Q: What does r2SCAN meta-GGA give for the (100) face of Ca5MgIn4 [P4/mmm] (terminated by 5 Ca over MgIn4 and, on the other side, terminated by MgIn4 over 5 Ca)?
A: The mean surface energy is 0.87 J/m² and the mean tensile surface stress averaged over directions is 0.5 N/m.